Computed values

When YAlO₃ (C2/m) is calculated with MACE-MPA-0+D3(BJ) (machine-learned potential), the lowest ω_opt(Γ) (< 0 if imaginary) is -104.1 1/cm.
We ran DFT (PBE) on RuMoWTiO8 (Pm) (on the lattice of HfMoWTiO8) and found that its density of states within about 0.4 eV of the Fermi energy is 0.477 states/eV per atom.
We ran DFT (PBE) on YLuO3 (I4/mcm) (on the lattice of LaLuO3) and found that its calculated energy gap is 2.07 eV.
When ordered Hf₀.₅Ti₀.₅N (P4/mmm) (at 2.5 GPa) is calculated with DFT (PBEsol), the atomic volume is 10.4 Å³/atom.
When Mg₄SSeTe₂ (P4̄2m) (-0.5% biaxial strain in the (001) plane) is calculated with SCAN, the atomic volume is 28.4 Å³/atom.
When TiMoN₂ (P3̄m1) is calculated with DFT (PBEsol), the E_f is -1.17 eV atom⁻¹.
When Al4C2Ge (R3m) (at 3 GPa) is calculated with DFT (PBE), the atomic volume is 14.2 Å³/atom.
We ran rSCAN on Ta2TiCo9 (P-3m1) (remark: doubtful: it includes the strain energy of another functional's geometry) and found that its E_f is -0.09 eV atom⁻¹.
We ran TPSS on Pb2ZrNbO6 (P4/mmm) (+2% uniaxial strain along [001]) and found that its calculated energy gap is 0.00 eV.
When CuAlMo₂Se₈ (P2) is calculated with DFT (PBE), the density of states within about 0.4 eV of the Fermi energy is 0.604 states/eV per atom.
When HfTiZr2S8 (C2/m) is calculated with HSE06 hybrid DFT, the calculated energy gap is 0.88 eV.
When Mg₁₀TlIn (C2) (-3.6% biaxial strain in the (001) plane) is calculated with LDA (VWN), the density of states within about 0.4 eV of the Fermi energy is 0.387 states/eV per atom.
When Co₂Ni₅ (Immm) (-1% uniaxial strain along [100]) is calculated with PET-OMat-S (machine-learned potential), the energy difference ΔE with respect to the unstrained lattice is 0.937 meV/atom and the σ (uniaxial, tension positive) is -2.857 GPa.
We ran HSE06 hybrid DFT on Ge₃N₄ (I4̄3d) and found that its calculated energy gap is 3.07 eV.
We ran r2SCAN meta-GGA on cubic antiperovskite Ba₃NAs and found that its calculated direct gap E_g,dir is 0.219 eV.
When SrAl₂SnO₆ (P4/mmm) is calculated with DFT (PBE), the E_f is -2.26 eV atom⁻¹.
When SnGeO4 (Cmmm) is calculated with DFT (PBE), the calculated energy gap is 0.63 eV.
When TaReSe₄ (P6̄m2) is calculated with DFT (PBE), the density of states within about 0.2 eV of the Fermi energy is 0.777 states/eV per atom.
When a free-standing 2D crystal of WS₂ (+4.8% biaxial strain in its plane) is calculated with DFT-LDA, the VBM depth below vacuum is 5.72 eV.
When Ba₃SrMn₄O₁₂ (P3̄m1) is calculated with DFT (PBE) (remark: not the ground state), the net spin moment is 0.60 μB/atom.
We ran MACE-MPA-0 (machine-learned potential) on EuPdCdZn (F4̄3m) and found that its lowest ω_opt(Γ) (< 0 if imaginary) is 55.12 1/cm.
When a free-standing 2D crystal of ScTeCl is calculated with r2SCAN meta-GGA, the electron affinity is 4.92 eV.
We ran DFT (PBE) on LuScTa2O8 (Cm) (-3% uniaxial strain along [100]) and found that its energy difference ΔE with respect to the unstrained lattice is 7.569 meV/atom and its σ (uniaxial, tension positive) is -5.354 GPa.
When K₂AgAsI₆ (Fm3̄m) (at 2 GPa) is calculated with DFT (PBE), the atomic volume is 37.2 Å³/atom.